Computed values

r²SCAN+rVV10 gives alpha-HIO3 an electron density-of-states effective mass of 2.0 m_0, a Nc at room temperature of 7.3e+19 cm⁻³, an energy separation between the two lowest conduction bands of 0.06 eV, a hole effective mass of 3.1 m_0, a DOS effective mass m*_DOS (holes) of 4.8 m_0 and an effective valence band density of states (300 K) of 2.6e+20 cm⁻³. r²SCAN+U+rVV10 gives K4Ti4OI12 (space group Cm) an electron density-of-states effective mass of 7.5 m_0, a Nc at room temperature of 5.2e+20 cm⁻³, an energy difference from the first conduction band to the next with the same spin of 0.03 eV, a hole effective mass of 6.6 m_0, a DOS effective mass m*_DOS (holes) of 4.3 m_0 and an effective valence band density of states (300 K) of 2.2e+20 cm⁻³. DFT-r2SCAN predicts that K3AlO3 (space group C2/m) has an electron density-of-states effective mass of 0.46 m_0, a Nc at room temperature of 7.9e+18 cm⁻³, an energy separation between the two lowest conduction bands of 2.44 eV, a hole effective mass of 18 m_0, a DOS effective mass m*_DOS (holes) of 14 m_0 and an effective valence band density of states (300 K) of 1.3e+21 cm⁻³. r²SCAN+rVV10 predicts that Rb2Bi2PaS6 (space group C2/m) has an electron density-of-states effective mass of 2.3 m_0, a Nc at room temperature of 8.7e+19 cm⁻³, an energy difference from the first conduction band to the next with the same spin of 0.08 eV, an energy distance to the bottom of the conduction band of opposite spin of 0.03 eV, a DOS effective mass m*_DOS (holes) of 17 m_0 and an effective valence band density of states (300 K) of 1.8e+21 cm⁻³. r²SCAN+rVV10 predicts that Tb7RhI12 (space group R-3) has an electron density-of-states effective mass of 5.1 m_0, a Nc at room temperature of 2.9e+20 cm⁻³, an energy separation between the two lowest conduction bands of 0.25 eV, a hole effective mass of 2.0 m_0, a DOS effective mass m*_DOS (holes) of 5.7 m_0 and an effective valence band density of states (300 K) of 3.5e+20 cm⁻³. r²SCAN+rVV10 gives C15H15Hf (space group P63/m) an electron density-of-states effective mass of 3.4 m_0, a Nc at room temperature of 1.6e+20 cm⁻³, an energy difference from the first conduction band to the next with the same spin of 0.00 eV, an energy distance to the bottom of the conduction band of opposite spin of 1.16 eV, a hole effective mass of 27 m_0 and a DOS effective mass m*_DOS (holes) of 15 m_0. r²SCAN+rVV10 predicts that C20H26N4 (space group P-1) has an electron density-of-states effective mass of 3.7 m_0, a Nc at room temperature of 1.8e+20 cm⁻³, an energy separation between the two lowest conduction bands of 0.24 eV, a hole effective mass of 5.4 m_0, a DOS effective mass m*_DOS (holes) of 4.7 m_0 and an effective valence band density of states (300 K) of 2.6e+20 cm⁻³. r²SCAN+rVV10 predicts that CsUH2Br8 (space group P-1) has an electron density-of-states effective mass of 12 m_0, a Nc at room temperature of 1e+21 cm⁻³, an energy difference from the first conduction band to the next with the same spin of 0.01 eV, a DOS effective mass m*_DOS (holes) of 22 m_0, an effective valence band density of states (300 K) of 2.6e+21 cm⁻³ and an energy separation to the next valence band of the same spin of 0.40 eV. r²SCAN+rVV10 gives Ba2CuO2I2 (space group I4/mmm) an electron density-of-states effective mass of 1.9 m_0, a Nc at room temperature of 6.6e+19 cm⁻³, an energy difference from the first conduction band to the next with the same spin of 3.70 eV, a hole effective mass of 1.1 m_0, a DOS effective mass m*_DOS (holes) of 2.3 m_0 and an effective valence band density of states (300 K) of 8.9e+19 cm⁻³. r²SCAN+U predicts that V2O3F (space group Amm2) has an electron density-of-states effective mass of 4.9 m_0, a Nc at room temperature of 2.7e+20 cm⁻³, an energy difference from the first conduction band to the next with the same spin of 0.02 eV, an energy distance to the bottom of the conduction band of opposite spin of 1.24 eV, a hole effective mass of 2.7 m_0 and a DOS effective mass m*_DOS (holes) of 1.7 m_0. r²SCAN+U predicts that Sr3Ni2O6 (space group R-3c) has an electron density-of-states effective mass of 12 m_0, a Nc at room temperature of 9.9e+20 cm⁻³, an energy difference from the first conduction band to the next with the same spin of 0.00 eV, an energy distance to the bottom of the conduction band of opposite spin of 0.07 eV, a hole effective mass of 3.4 m_0 and a DOS effective mass m*_DOS (holes) of 7.1 m_0. DFT-r2SCAN gives Ag3PSe4 (space group Pmn21) an electron density-of-states effective mass of 0.19 m_0, a Nc at room temperature of 2.1e+18 cm⁻³, an energy separation between the two lowest conduction bands of 0.70 eV, a hole effective mass of 1.1 m_0, a DOS effective mass m*_DOS (holes) of 2.6 m_0 and an effective valence band density of states (300 K) of 1.1e+20 cm⁻³.